Calculated properties

PET-OMAD-S (machine-learned potential) run on Zn2Be2MgSe5 in R3m, No. 160 finished: B0 = 63 GPa
PET-MAD-S 1.6 (machine-learned potential) run on AlMo2W in Ama2, No. 40 finished: B0 = 200 GPa
PBEsol run on AlGaIn2Sb2AsP in Cm, No. 8 finished: B0 = 57 GPa
HSE06 run on LaPdIn2Si in Imm2 finished: B0 = 83 GPa
MACE-MPA-0 (machine-learned potential) run on BaSrPt2Ga2 in P-3m1 finished: B0 = 52 GPa
PET-OMAD-S (machine-learned potential) run on Mg2ScIn in P4/mmm finished: B0 = 52 GPa
PBEsol run on HfPbO3 in R3c, No. 161 finished: B0 = 127 GPa; vs experiment: HfPbO3 (orthorhombic perovskite, Pbam): bulk modulus 142 GPa
PET-OMAD-S+D3(BJ) (machine-learned potential) run on GaInAg2O4 in R-3m, No. 166, 1/1 SL finished: B0 = 138 GPa
PBEsol run on YGaSi2O7 in C2 finished: B0 = 150 GPa
PET-OMat-S (machine-learned potential) run on Mo2CaSrO8 in I-4, No. 82 finished: B0 = 68 GPa
PET-OMAD-S (machine-learned potential) run on Cu3Nb in P4/mmm, No. 123 finished: B0 = 150 GPa
PBEsol run on YMg2Sr in P4/mmm, No. 123 finished: B0 = 30 GPa
PBEsol run on In3Sc2YTe6 in C2/m, No. 12 finished: B0 = 35 GPa
SevenNet-l3i5+D3(BJ) (machine-learned potential) run on ordered Ba0.25Ca0.75O in P4/mmm, No. 123 finished: B0 = 90 GPa
PET-OMat-S (machine-learned potential) run on CuInSn in P42/mmc finished: B0 = 57 GPa
LDA run on Sn2Ge3Si3 in Amm2 finished: B0 = 71 GPa
r2SCAN run on AgAl3As2Se2 in P-4m2 finished: B0 = 67 GPa
PBEsol run on LaRh2GeP in I4mm finished: B0 = 144 GPa
PET-OMat-S+D3(BJ) (machine-learned potential) run on FeCaOTe in P2_1/m, No. 11 finished: B0 = 56 GPa
PBEsol run on AgScS2 in P3m1, No. 156 finished: B0 = 80 GPa
PET-OMat-S (machine-learned potential) run on Al5P2As2Bi in R3m, No. 160 finished: B0 = 63 GPa
PET-OMAD-S (machine-learned potential) run on HfZnNa2SeS3 in Cm, No. 8 finished: B0 = 38 GPa
PBEsol run on AlAgCu2S4 in I-42m, No. 121 finished: B0 = 85 GPa
PET-OMAD-S (machine-learned potential) run on SnCu2Mg in P4/mmm, No. 123 finished: B0 = 82 GPa